Calculated properties

1. reaction Al(C2H5)Cl2* → Al(C2H5)Cl* + Cl* on D023-ZrAl3(110): non-spin-polarized r2SCAN+rVV10//rev-vdW-DF2 (remark: the same calculation in rev-vdW-DF2 missed its lab check; these minima needn't be the lowest) forward barrier from the local minimum just before the transition state 0.155 eV, reverse barrier from the local minimum just after the transition state 0.139 eV